Computed values

PBEsol on HSE06 geometries predicts that interstitial Al in diamond cubic Si (Fd-3m) (charge +2, spin 1/2, about Td symmetry, nucleus: Si with 4 Si at 2.35 to 2.36 Å, 4.85 Å from the atom with the most spin, mean of 4 alike) (remark: another electronic state than HSE06's; not a gapped ground state in this method) has a net spin on the atom (in its Voronoi cell) of 0.004 electrons. HSE predicts that O on C's site next to a vacancy of Si in 4H-SiC (P63mc) (4H polytype, charge 0, spin 1, on the hexagonal site of C and the quasi-cubic site of Si, about Cs symmetry, nucleus: Si with 4 C at 1.82 to 1.90 Å, 1.82 Å from the atom with the most spin, mean of 2 alike, the higher in isotropic coupling's size of 2 such) has a net spin on the atom (in its Voronoi cell) of 0.002 electrons, a net s spin on the atom (in its PAW sphere) of -0.003 electrons, a net p spin on the atom (in its PAW sphere) of -0.007 electrons and a net d spin on the atom (in its PAW sphere) of 0.008 electrons. HSE gives N on Si's site in beta-Si3N4 (P63/m) (charge +2, spin 1/2, about Cs symmetry, nucleus: Si with 4 N at 1.72 to 1.73 Å, 1.72 Å from the atom with the most spin, the lower in isotropic coupling's size of 2 such) a net spin on the atom (in its Voronoi cell) of 0.011 electrons, a net s spin on the atom (in its PAW sphere) of -0.003 electrons, a net p spin on the atom (in its PAW sphere) of -0.006 electrons and a net d spin on the atom (in its PAW sphere) of 0.010 electrons. HSE predicts that Hf-site Fe (Fe_Hf) in monoclinic hafnium oxide (P2₁/c, No. 14) (charge +2, spin 3, about C1 symmetry, nucleus: Fe with 6 O at 1.80 to 2.21 Å, part of the defect and with the most spin) (remark: a lower, rearranged state exists) has a net spin on the atom (in its Voronoi cell) of 3.632 electrons, a net s spin on the atom (in its PAW sphere) of 0.022 electrons, a net p spin on the atom (in its PAW sphere) of 0.024 electrons and a net d spin on the atom (in its PAW sphere) of 3.555 electrons.